Compound  Space group  Case  Method  Remark  Result  expt.
aluminium nitride  F$\bar{4}$3m, cubic  +3% biaxial strain in the (001) plane  DSH  -  theoretical band gap 5.05 eV  unstrained AlN (zincblende, F-43m): band gap 5.34 eV
Mo$_2$GaC MAX phase  -  -  rev-vdW-DF2  -  volume 13.2 Å³ per atom  -
Ti$_3$SiGe$_4$  Amm2, orthorhombic  on the lattice of Sn3SiGe4  r2SCAN  -  mean distance to the nearest neighbour 2.567 Å; mean distance from the Ti site to its 4 nearest neighbours 2.622 Å  -
Au$_2$MnGeSe$_4$  I$\bar{4}$2m, tetragonal  -  vdW-DF2  doubtful  volume 28.5 Å³ per atom  -
lithium silver bismuth bromide (Li$_2$AgBiBr$_6$)  R3, rhombohedral  +3% biaxial strain in the (0001) plane, other dimensions held  r2SCAN  -  energy relative to the unstrained cell 8.187 meV/atom; mean in-plane stress, positive in tension 1.463 GPa  -
magnesium cadmium zinc sulfide (MgCdZn$_2$S$_4$)  P$\bar{4}$2m, tetragonal  +2% biaxial strain in the (001) plane, other dimensions held  HSE06  -  mean distance to the nearest neighbour 2.430 Å; shortest distance from Cd to its first shell of neighbours 2.553 Å; longest distance from Cd to its first shell of neighbours 2.553 Å  -
Ge5Sn  Imm2  -  PBEsol  without LO-TO splitting  top optical phonon 277 cm⁻¹  -
LuIn$_2$Te$_2$S$_2$  Cm, monoclinic  -  PET-OMAD-S (machine-learned potential)  without LO-TO splitting  top optical phonon 238 cm⁻¹  -
rubidium sodium lanthanum iodide (RbNa$_2$LaI$_6$)  R3, rhombohedral  -  SevenNet-l3i5+D3(BJ) (machine-learned potential)  -  lowest optical phonon at the zone centre (negative if imaginary) 26.80 cm⁻¹  -
MgAg2GeO4  I-4  -  PBEsol  doubtful: the gap is so narrow that the bands may be inverted  hole mass (harmonic mean over directions) 2.542 m_e  -
CdZnSeTe  P3m1, trigonal  -  LAK  doubtful: it includes the strain energy of another functional's geometry  energy of formation -0.67 eV per atom  -
RbCd$_4$P$_2$As  R$\bar{3}$m, rhombohedral  +0.5% biaxial strain in the (0001) plane  PBEsol  -  volume 25.3 Å³ per atom  -
Ti$_2$SiMoC$_4$  P3m1, trigonal  -  r2SCAN  -  lattice constant a 3.233 Å; lattice constant c 10.88 Å; density 4.518 g/cm³; mean distance to the nearest neighbour 1.972 Å  -
CaSc2TiO6  R-3  -  HSE06  -  bulk modulus 113 GPa  -
calcium diantimonide  Cmcm, orthorhombic  -  PBEsol  -  energy of formation -0.66 eV per atom  -
barium lead magnesium oxide (BaPb$_2$MgO)  P4/mmm, tetragonal  -  PBEsol  -  elastic constant C33 126.5 GPa; elastic constant C44 14.30 GPa; Poisson's ratio (Hill average) 0.294; longitudinal speed of sound in a polycrystal 3.236 km/s; transverse speed of sound in a polycrystal 1.748 km/s; elastic Debye temperature 195.0 K  -
RuPtCuAl3  Amm2  -  r2SCAN  -  volume 13.9 Å³ per atom  -
beta-AuSe  C2/m  +1.5% uniaxial strain along [001]  optB88-vdW  -  lowest optical phonon at the zone centre (negative if imaginary) 56.20 cm⁻¹  -
Zn$_2$SSe  I4$_1$/amd, tetragonal  at 2 GPa  r2SCAN  -  lattice constant a 5.157 Å; lattice constant c 10.31 Å; density 5.859 g/cm³; mean distance to the nearest neighbour 2.503 Å; mean distance from the Zn site to its 6 nearest neighbours 2.579 Å  -
In$_5$GaP$_4$Sb$_2$  C222, orthorhombic  +1% uniaxial strain along [010]  MACE-MPA-0 (machine-learned potential)  -  volume 28.6 Å³ per atom  -
TaTiSi$_2$As$_2$  P4mm, tetragonal  -  MS-PBEl  -  energy of formation -0.57 eV per atom  -
Al$_4$PAs$_2$Sb  P$\bar{4}$2m, tetragonal  -  r2SCAN  without LO-TO splitting  top optical phonon 399 cm⁻¹  -
scandium gallium aluminum nitride (ScGaAl$_2$N$_4$)  P4mm, tetragonal  at 2 GPa  LDA  -  theoretical smallest direct gap 0.626 eV  -
Ga$_2$Al$_4$N$_5$As  Cm, monoclinic  -  PET-OMat-S (machine-learned potential)  -  bulk modulus 144 GPa  -